Simulation summary

DFT-HSE06 run on cubic FeBaO₃ (Pm3̄m) (remark: without LO-TO splitting) finished: highest-frequency Γ mode without LO–TO splitting = 449 1/cm